Simulation summary

We ran PET-OMAD-S (machine-learned potential) on BaCdIn3 (space group I4mm, no. 107) (remark: without LO-TO splitting) and found that its maximum zone-center phonon frequency (no LO-TO splitting) is 156 cm-1. When GaN3Sc2 (space group I4/mmm, no. 139) (under biaxial strain of -1% in the (001) plane) is calculated with PET-OMAD-S (machine-learned potential), the mean atomic volume is 10.5 Å^3/atom. When Cl6MgSrTl2 (space group R-3, no. 148) is calculated with PBEsol, the mean atomic volume is 28.1 Å^3/atom. We ran HSE06 on CaH8Sr3 (space group I4/mmm, no. 139) and found that its min. optical phonon freq. at Γ (imag. as negative) is 117.0 cm-1.